compound & case & theory & remark & result \\
\hline
C54 TiSi2 with S substituted on Ti sites at the (113) twin boundary & substituting for Ti 0.6 Å from the boundary plane, one solute atom per 0.72 nm², with a the shortest axis and c the longest & DFT-r2SCAN & not checked against measurements; the solute relaxes over 1 Å off that site & segregation energy from a substitutional site in bulk TiSi2 (negative if bound) -1.79 eV \\
Cl substituting for Ti at the coincidence interface of C54 TiSi2(001) with Si-terminated 3C-SiC(111) & substituting for Ti 3.2 Å from the interface plane, one solute atom per 0.59 nm², matched at 3:7 surface cells, rotated by 10.7°, SiC strained by 1.6% and 1%, with a the shortest axis and c the longest & DFT-r2SCAN & not checked against measurements; an idealized interface, with no sites tried inside the SiC; the two sides sheared, so it depends on the coverage; the solute relaxes over 1 Å off that site & segregation energy from a substitutional site in bulk TiSi2 (negative if bound) -1.64 eV \\
As substituting for Si at the coincidence interface of C54 TiSi2(001) with Ti-terminated TiN(111) & one solute atom per 1.38 nm², matched at 7:19 surface cells, rotated by 4.2°, TiN strained by -3.1% and -3.6%, with a the shortest axis and c the longest & DFT-r2SCAN & not checked against measurements; an idealized interface, with no sites tried inside the TiN; may not be fully relaxed; the host has moments that may be an artifact; the interface was relaxed in a higher electronic state & segregation energy from a substitutional site in bulk TiSi2 (negative if bound) (most stable site) -0.41 eV \\
P substituting for Si at the coincidence interface of C54 TiSi2(001) with Ru(0001) & substituting on the most compressed Si site, one solute atom per 0.79 nm², matched at 1:3 surface cells, rotated by 29.9°, Ru strained by 2% and 1.4%, with a the shortest axis and c the longest & DFT-r2SCAN & not checked against measurements; an idealized interface, with no sites tried inside the Ru & segregation energy from a substitutional site in bulk TiSi2 (negative if bound) 0.37 eV \\
S substituting for Si at the metastable form of the coincidence interface of C54 TiSi2(001) with N-terminated wurtzite AlN(000-1) & substituting on the most open Si site, one solute atom per 0.79 nm², matched at 4:9 surface cells, rotated by 0.1°, AlN strained by 2.5% and 1.9%, with a the shortest axis and c the longest & DFT-r2SCAN & not checked against measurements; an idealized interface, with no sites tried inside the AlN; the clean interface may be only metastable; the solute relaxes over 1 Å off that site & segregation energy from a substitutional site in bulk TiSi2 (negative if bound) -0.34 eV \\
P substituting for Si at the coherent interface of C54 TiSi2(001) with O-terminated α-quartz SiO2(0001) & substituting on the most compressed Si site, one solute atom per 0.59 nm², matched at 1:1 surface cells, rotated by 0.1°, SiO2 strained by -2.9% and -3.4%, with a the shortest axis and c the longest & DFT-r2SCAN & not checked against measurements; an idealized interface, with no sites tried inside the SiO2; the solute relaxes over 1 Å off that site & segregation energy from a substitutional site in bulk TiSi2 (negative if bound) 0.85 eV \\
B substituting for Si at the coincidence interface of C54 TiSi2(001) with two sheets of graphene & one solute atom per 0.59 nm², matched at 1:4 surface cells, rotated by 0.1°, graphene strained by -2.8% and -3.4%, with a the shortest axis and c the longest & RPBE+D4 & not checked against measurements; an idealized interface, with no sites tried inside the graphene & segregation energy from a substitutional site in bulk TiSi2 (negative if bound) (most stable site) -1.45 eV \\